Q: What does r²SCAN give for the (010) surface of InGaF4 [Pnma] (remark: may be polar)?
A: The specific surface energy is 0.7 J m-2.

Q: What does optB86b-vdW give for PbBi5O7(NO3)4F [P1]?
A: The net magnetic moment μ is 0.0 μB per atom.